Calculations on SrLi<sub>2</sub>GeSe<sub>2</sub>S<sub>2</sub> (Fmm2) with r²SCAN yield an energy of formation of -1.38 eV/atom. With PET-OMat-S (machine-learned potential), we obtain for Ru2GeGa (P4/mmm) an energy of formation of -0.26 eV/atom. With DFT-LDA, we obtain for NbZr2TiN2 (Amm2) (remark: doubtful: it includes the strain energy of another functional's geometry) an energy of formation of -1.61 eV/atom. With GGA-PBEsol, we obtain for PtPb3SeTe3 (R3m) an energy of formation of -0.30 eV/atom. Calculations on Li2SiF6 (P-31m) with TM yield an energy of formation of -3.20 eV/atom. As measured, Li2SiF6 (P321) has a formation enthalpy of -3.394 eV/atom (298 K). With MS0, we obtain for In3PAs2 (I-4m2) an energy of formation of -0.26 eV/atom. Calculations on ZrInSn2 (P4/mmm) with optB88-vdW yield an energy of formation of -0.11 eV/atom. Calculations on Ru<sub>7</sub>Ag (P4/mmm) with OFR2 yield an energy of formation of 0.22 eV/atom.